Calculated properties

Crystal; Space group; Case; Functional; Remark; Result
Br/Ru(10-10) with 1.1 Br atoms nm⁻² adsorbed on the originally clean surface; -; 0.92 nm² cell; r2SCAN+rVV10; "from a provisional projection; r2SCAN+rVV10's magnetism here may be an artefact"; "avg. ICOHP (Ru–Ru back bonds, intact), before modification, surface Ru binding 1 added Br -1.64 eV; post-modification mean ICOHP of surviving Ru-Ru back bonds at surface Ru bonded to 1 added Br -1.56 eV"
tetragonal ordered Mg0.5Zn0.5Se; P-4m2, #115; Cl in an interstitial position (Cl_i), an ordered alloy; HSE06; "a lower state may be missing; the host's gap may be too narrow; the guest may have taken a host atom's site; this method missed its lab check"; "trap level Et − Ev (+/-) 1.61 eV; trap depth Ec − Et (+/-) 1.33 eV"
cubic Cu (copper); Fm-3m, #225; substitutional Ru-Ti pair (both on Cu sites), 108-site supercell, 3.61 Å apart, on lattice sites 3.57 Å apart, sharing 4 host neighbours; r2SCAN; -; "V_rel(pair) − ΣV_rel(isolated defects) 0.0 Å3; greatest distance moved by a host atom 0.05 Å; partial charge on ruthenium from Bader analysis -0.25 e; d_min(Ru-Cu) 2.55 Å; distance of the ruthenium atom from its nominal lattice position 0.02 Å; partial charge on titanium from Bader analysis 1.40 e"
monoclinic hafnium dioxide; P21/c, #14; W–La defect pair (W_Hf–La_Hf), charge -1, spin 1, about C1 symmetry, nucleus: La with 7 O at 2.24 to 2.45 Å, part of the defect, 3.36 Å from the atom with the most spin; r2SCAN on HSE06 geometries; -; atomic spin population (Voronoi partitioning) 0.004 electrons
gaseous SbH(iPr)2; -; name: hydridodiisopropylantimony; CCSD(T)//ωB97X-D3(BJ); not checked against measurements; "IP_vert 8.28 eV; adiabatic IP 7.83 eV"
ZnSe (F-43m) with a substitutional chlorine concentration of 1.4×10²¹ cm⁻³ (6.25% of the selenium sublattice); -; periodic array of neutral dopants, at the undoped r2SCAN lattice, no spin-orbit coupling; LAK on r2SCAN geometries; "not checked against measurements; the sampled k-points may miss some valleys"; EF − EC 1.214 eV
4H-SiC(0001), with one OH on each top Si atom; -; recoil ejection of Si(OH) from the surface, kick along the outward normal to the group Si(OH) as a whole, which has 3 Si-C bonds to the surface and whose Si lies 2.06 Å below the highest atom, 0.98 nm² cell at 0 K; r2SCAN molecular dynamics; not checked against measurements; "kinetic energy left in the outward centre-of-mass motion of Si(OH) once free of the surface, estimated for a recoil of 13.73 eV 0.49 eV; kinetic energy left in the outward centre-of-mass motion of Si(OH) once free of the surface, estimated for a recoil of 14.49 eV 1.46 eV"
adsorbate-free β-Ga2O3(010); -; etch step PF3(g) → F (on 2 Ga) + PF2 (on 1 Ga and 1 O), with the surface's Ga-O parted (PF3 breaking its P-F bond), 1.37 nm² cell; r2SCAN+rVV10; the surface is metastable, as it has a lower form; "vacuum-aligned HOMO level of the starting slab -6.44 eV; slab LUMO energy vs. vacuum before the reaction step -4.57 eV; outward supercell dipole with surface-bound products minus that of the starting surface 0.06 e Å"
an In dangling bond (backed by two As and two O) with Si in place of the In near the interface of Al2O3 on In-terminated InAs(001); -; 1.0 Å into the InAs from interface 1, the upper cation-terminated (001) face of InAs against Al2O3; HSE06; "one site in one model; the defect moves or rebonds away from this site"; "net spin moment of the cell at charge 0 0.00 Bohr magnetons; d_min of the Si atom (bond to O, q = 0) 1.683 Å; IAO charge of the Si atom, charge state 0 0.86 e"
hydroxylated h-La2O3(0001) with 10.0 OH/nm²; -; reaction O-H* + ZnEt2 → O-ZnEt* + C2H6 (first ligand exchange), 1.20 nm² cell; transition-state theory on ωB97M-V//r2SCAN+rVV10; r2SCAN+rVV10 missed its lab check on barriers; "base-10 logarithm of the rate constant (s⁻¹) at 100 °C, with the adsorbed state as the initial state -0.3; base-10 logarithm of the rate constant (s⁻¹) at 200 °C, with the adsorbed state as the initial state 2.3; base-10 logarithm of the rate constant (s⁻¹) at 300 °C, with the adsorbed state as the initial state 4.0; base-10 logarithm of the rate constant (s⁻¹) at 400 °C, with the adsorbed state as the initial state 5.2"
tetragonal SrTiO3; I4/mcm; Tc on Ti's site, charge 0, spin 3/2, about C1 symmetry, nucleus: O with 1 Ti at 1.96 Å, 1 Tc at 1.97 Å and 3 Sr at 2.73 to 2.78 Å, 1.97 Å from the atom with the most spin, mean of 2 alike; r2SCAN on HSE06 geometries; "some of the distortion may be the host's own; in a test radical the isotropic part was over 25% off the all-electron value"; "isotropic hyperfine interaction with the oxygen-17 nucleus -3.26 MHz; ¹⁷O anisotropic HFCC A_aniso (A∥ = A_iso + 2A_aniso) 2.54 MHz"
monoclinic ZrO2(001) hydroxylated to 7.5 bridging OH/nm²; -; "reaction O-Zr(C5H5)(NMe2)2* + H2O → O-Zr(C5H5)(NMe2)(OH)* + HNMe2 (co-reactant's ligand exchange; following O-H* + ZrCp(NMe2)3 → O-Zr(C5H5)(NMe2)2* + HNMe2; the grafted Zr is bonded to two O and one OH of the surface), 1.07 nm² cell"; r2SCAN+rVV10; -; "Hirshfeld charge on the reacting O atom in the transition state -0.21 e; Hirshfeld charge on the reacting H atom in the transition state 0.12 e; position of the slab's highest filled level on the vacuum scale following the reaction and release of any volatile product -5.83 eV; vacuum-aligned lowest empty level of the slab after reaction and purge of any gaseous product -2.74 eV; outward dipole of the supercell after the reaction and removal of any gaseous by-product, minus that of the pre-reaction surface -0.32 e Å"